Simulation summary

- Ag2HfCl6 (P-31m), 2D slab, number of layers: 1: rVV10 valence band maximum below the vacuum level 6.98 eV
- Sc4CNSe2 (P2/m): PET-OMAD-S (machine-learned potential) volume per atom 15.4 Å^3/atom
- Au3In4Sn2 (I-4m2), (100) face, 9.3 Å thick: r2SCAN+SOC (remark: doubtful: it includes the strain energy of another functional's geometry) specific surface energy 0.61 J/m²
- YScSe2 (R3m): GGA-PBEsol frequency of the lowest Γ-point optical mode (negative values denote imaginary frequencies) 146.6 cm^-1
- Cu2ZnSnO4 (C2/m), neutral Zn-on-Sn antisite, 32-atom cell: HSE06 hybrid DFT calculated largest eigenvalue gap in the neighborhood of the Fermi level 0.943 eV, calculated occupied-unoccupied gap 0.000 eV, net magnetic moment of the simulation cell (spin only) 2 Bohr magnetons, largest single-site spin moment (m_max) 0.323 Bohr magnetons
- BaGa3Al, (100) film, about 11 Å thick, with Mg for the outermost Al: HISS WF 3.31 eV
- ordered Mg0.5Hg0.5S, (010)-oriented slab, about 9 Å thick, orientation given in the ordered crystal's axes, with zinc in place of the outermost mercury: HISS+SOC valence band maximum below the vacuum level 7.07 eV
- CoAsO4 (Imma): GGA-PBEsol G_VRH 84.71 GPa, Hill Young's modulus EH 208.3 GPa, ν (Hill average) 0.230, isotropic aggregate VP 6.798 km s⁻¹, aggregate shear-wave velocity VS 4.028 km s⁻¹